DFT results

GaSb [P42/mnm], neutral Ga-on-Sb antisite, 32-atom cell; HSE; calculated widest gap near the Fermi level 0.394 eV; calculated gap between filled and empty levels 0.000 eV; vs measured: undoped GaSb (phase not stated): band gap 0.67 eV (near room temperature)